Al (100) deposited on HfMo$_2$ (100) by r2SCAN+rVV10 → work of separation 4.19 J/m², shortest distance across 2.60 Å, contact potential 0.580 eV
BP (110) deposited on As$_2$Te$_3$ (201) by r2SCAN+rVV10 → work of separation 0.342 J/m², shortest distance across 2.33 Å, interface dipole 0.617 eV
XeF$_2$ (101) deposited on Ba$_3$Nb$_2$O$_8$ (01-12) by r2SCAN+rVV10 → work of separation 0.321 J/m², shortest distance across 2.75 Å, interface dipole 0.193 eV
Co$_3$O$_4$ (110) deposited on Ge (110), coincidence cell 2 by r2SCAN+rVV10 → work of separation 1.72 J/m², shortest distance across 1.83 Å, interface dipole -0.121 eV
Bi$_2$MoO$_6$ (120) deposited on MgPdF$_6$ (01-12) by r2SCAN+rVV10 → work of separation 0.454 J/m², shortest distance across 1.94 Å, interface dipole -0.851 eV
TiN (100) deposited on K$_2$O (111) by r2SCAN+rVV10 (remark: this method failed a lab check: work of separation) → work of separation 0.324 J/m²
Fddd InOF(011) on R-3m BaSiF6(10-10) by r2SCAN+rVV10 → work of separation 0.650 J/m², shortest distance across 2.19 Å, interface dipole -0.222 eV
I41/amd TiO2(101) on F-43m AlSb(110) by r2SCAN+rVV10 → work of separation 0.855 J/m², shortest distance across 1.75 Å, interface dipole 0.670 eV
PbS (110) deposited on Ag$_2$SO$_4$ (011), coincidence cell 2 by r2SCAN+rVV10 → work of separation 1.15 J/m², shortest distance across 2.52 Å, interface dipole -0.943 eV
Pnma K2SO4(100) on R-3m Bi2Se3(0001) by r2SCAN+rVV10 → work of separation 0.153 J/m², shortest distance across 3.27 Å, interface dipole -0.0979 eV
I4/mmm Sr2TiO4(110) on R-3 Ba2BiSbO6(10-14), fit 2 by r2SCAN+rVV10 → work of separation 1.31 J/m², shortest distance across 1.93 Å, interface dipole -0.391 eV
I-42d AgAlTe2(110) on R-3m Ca2PI(10-14), fit 3 by r2SCAN+rVV10 → work of separation 0.638 J/m², shortest distance across 2.33 Å, interface dipole 1.55 eV
ScAlN$_2$ (100) [wurtzite (11-20)] deposited on ZnSiN$_2$ (120) by r2SCAN+rVV10 → work of separation 2.13 J/m², shortest distance across 1.72 Å, interface dipole -1.23 eV
Pca21 HfO2(100) on C2/c Ta2O5(111), fit 2 by r2SCAN+rVV10 → work of separation 1.97 J/m², shortest distance across 2.04 Å, interface dipole -0.704 eV
BaMg$_2$As$_2$ (0001) deposited on KF (100) by r2SCAN+rVV10 → work of separation 0.606 J/m², shortest distance across 2.05 Å, interface dipole 3.10 eV
Im-3m Na(110) on P-62m Pd2Ge(10-10) by r2SCAN+rVV10 → work of separation 1.49 J/m², shortest distance across 2.86 Å, contact potential -1.86 eV
I41/amd Sn(100) on Fm-3m ScSe(100) by r2SCAN+rVV10 → work of separation 1.13 J/m², shortest distance across 2.94 Å, contact potential 0.999 eV
Cu (110) deposited on CsGeI$_3$ (11-20), coincidence cell 2 by r2SCAN+rVV10 (remark: this method failed a lab check: work of separation) → work of separation 0.962 J/m²
Pd$_4$Se (001) deposited on Cu (111), coincidence cell 4 by r2SCAN+rVV10 → work of separation 3.26 J/m², shortest distance across 2.39 Å, contact potential -0.131 eV
LaOCl (001) deposited on InP (110), coincidence cell 2 by r2SCAN+rVV10 → work of separation 0.401 J/m², shortest distance across 2.78 Å, interface dipole -0.173 eV
Mo (110)/NbN (110) by r2SCAN+rVV10 → work of separation 4.25 J/m², work of adhesion (at most twice the metal's surface energy) 4.25 J/m², contact angle 74.9 degrees, spacing 1.90 Å
NbIr (110) deposited on Mo$_2$B (001) by r2SCAN+rVV10 → work of separation 6.32 J/m², shortest distance across 2.65 Å, contact potential -0.442 eV
Pm-3m Fe4N(100) on R-3m HgIn(01-12) by r2SCAN+rVV10 → work of separation 2.51 J/m², shortest distance across 2.64 Å, contact potential 0.810 eV
SrWO$_4$ (001) deposited on GaAs (100) by r2SCAN+rVV10 → work of separation 0.821 J/m², shortest distance across 2.08 Å, interface dipole -0.967 eV